First-principles data

We ran hybrid DFT (HSE06) on a complex of a P substitutional on Si and a Cl substitutional on C in 4H-silicon carbide and found that its net spin moment at charge +3 is 1 μB, its net spin moment at charge +2 is 0 μB, its net spin moment at charge +1 is 1 μB, its net spin moment at charge 0 is 0 μB and its net spin moment at charge -1 is 1 μB. When tellurohauchecornite (BiNi<sub>9</sub>TeS<sub>8</sub>) is calculated with DFT (r2SCAN), the DOS(E<sub>F</sub>) (with SOC) is 0.49 per eV per atom. When a neutral Ta vacancy in TaRhGe (space group Pnma) (Ta-rich) is calculated with DFT (r2SCAN), the formation energy before geometry optimization is 2.94 eV and the change in total magnetic moment is 0.0 μB. We ran r²SCAN with HSE06 band edges on C on N's site in w-BN (space group P63mc) (in the growth that favours it most) and found that its defect formation energy at mid-gap is 0.25 eV.